Calculated properties

r2SCAN run on cubic Cu (Fm3̄m), F-S pair (F on Cu's site and S on Cu's site), 108-site supercell, 3.74 Å apart, on lattice sites 4.37 Å apart, sharing 2 host neighbours finished: shortest S-Cu distance = 2.45 Å, displacement of S off the lattice site = 0.14 Å